{"compound": "BaAlSiF", "space_group": "No. 129", "method": "PBEsol", "Hill shear modulus [GPa]": 28.58, "polycrystalline Young's modulus (Hill) [GPa]": 72.89, "elastic constant C11 [GPa]": 87.50, "elastic constant C12 [GPa]": 45.01, "elastic constant C13 [GPa]": 39.48, "elastic constant C33 [GPa]": 68.36}
{"compound": "ordered Rb0.5K2.5As", "space_group": "No. 156", "method": "PBEsol", "Hill shear modulus [GPa]": 6.48, "polycrystalline Young's modulus (Hill) [GPa]": 16.81, "elastic constant C11 [GPa]": 24.02, "elastic constant C12 [GPa]": 12.82, "elastic constant C13 [GPa]": 5.14, "elastic constant C33 [GPa]": 30.27}
{"compound": "AgAl6", "space_group": "No. 139", "method": "MACE-MPA-0 (machine-learned potential)", "Hill shear modulus [GPa]": 24.76, "polycrystalline Young's modulus (Hill) [GPa]": 67.73, "elastic constant C11 [GPa]": 122.1, "elastic constant C12 [GPa]": 68.26, "elastic constant C13 [GPa]": 67.29, "elastic constant C33 [GPa]": 118.5}
{"compound": "wurtzite CdTe", "space_group": "P63mc", "method": "Stillinger-Weber (force field)", "Hill shear modulus [GPa]": 19.94, "polycrystalline Young's modulus (Hill) [GPa]": 51.76, "elastic constant C11 [GPa]": 70.58, "elastic constant C12 [GPa]": 30.35, "elastic constant C13 [GPa]": 26.96, "elastic constant C33 [GPa]": 73.95, "expt.": "CdTe (F-43m): shear modulus = 14 GPa (polycrystal, 298 K); CdTe (zincblende, F-43m): Young's modulus = 37 GPa"}
{"compound": "ScZr3In3", "space_group": "No. 176", "method": "PET-MAD-S 1.6 (machine-learned potential)", "Hill shear modulus [GPa]": 23.10, "polycrystalline Young's modulus (Hill) [GPa]": 62.42, "elastic constant C11 [GPa]": 101.7, "elastic constant C12 [GPa]": 53.74, "elastic constant C13 [GPa]": 52.26, "elastic constant C33 [GPa]": 109.9}
{"compound": "CdPbHg2Zn2S6", "space_group": "P1", "method": "PET-OMAD-S+D3(BJ) (machine-learned potential)", "Hill shear modulus [GPa]": 22.80, "polycrystalline Young's modulus (Hill) [GPa]": 60.57, "highest zone-center phonon frequency of the computed cell [cm^-1]": 319.8, "ΔE_mix vs. C2 CdHgZnS3 and C2 PbHgZnS3 [meV per atom]": 2.041, "ν_VRH": 0.328, "polycrystalline P-wave velocity [km s⁻¹]": 3.506}
{"compound": "Mn2Fe5Co", "space_group": "No. 160", "method": "MEAM (force field)", "Hill shear modulus [GPa]": 46.26, "polycrystalline Young's modulus (Hill) [GPa]": 127.2, "elastic constant C11 [GPa]": 253.4, "elastic constant C12 [GPa]": 133.8, "elastic constant C13 [GPa]": 116.6, "elastic constant C33 [GPa]": 275.9}
{"compound": "Li3Ag3Au5", "space_group": "No. 8", "method": "PET-OMAD-S (machine-learned potential)", "Hill shear modulus [GPa]": 34.62, "polycrystalline Young's modulus (Hill) [GPa]": 93.08, "highest zone-center phonon frequency of the computed cell [cm^-1]": 340.9, "ΔE_mix vs. C2/m Li3Au8 and C2/m Li3Ag8 [meV per atom]": -26.14, "ν_VRH": 0.344, "polycrystalline P-wave velocity [km s⁻¹]": 3.400}
{"compound": "Sc3Cu3Se4S2", "space_group": "Cm", "method": "MACE-MPA-0 (machine-learned potential)", "Hill shear modulus [GPa]": 29.64, "polycrystalline Young's modulus (Hill) [GPa]": 77.92, "highest zone-center phonon frequency of the computed cell [cm^-1]": 322.9, "ΔE_mix vs. P3m1 ScCuSe2 and P3m1 ScCuS2 [meV per atom]": 3.165, "ν_VRH": 0.314, "polycrystalline P-wave velocity [km s⁻¹]": 4.776}
{"compound": "SrAuBiSe3", "space_group": "P21/m", "method": "PBEsol", "Hill shear modulus [GPa]": 19.26, "polycrystalline Young's modulus (Hill) [GPa]": 50.85, "ν_VRH": 0.320, "polycrystalline P-wave velocity [km s⁻¹]": 3.022, "speed of sound (shear waves, polycrystal) [km s⁻¹]": 1.555, "θD^el [K]": 176.4}
{"compound": "LaCrF6", "space_group": "No. 225", "method": "MACE-MPA-0 (machine-learned potential)", "Hill shear modulus [GPa]": 30.02, "polycrystalline Young's modulus (Hill) [GPa]": 79.07, "elastic constant C11 [GPa]": 177.1, "elastic constant C12 [GPa]": 19.52, "elastic constant C44 [GPa]": 13.62, "ν_VRH": 0.317}
{"compound": "SnZnS2", "space_group": "No. 186", "method": "vdW-DF-cx", "Hill shear modulus [GPa]": 18.03, "polycrystalline Young's modulus (Hill) [GPa]": 48.39, "elastic constant C11 [GPa]": 71.31, "elastic constant C12 [GPa]": 39.23}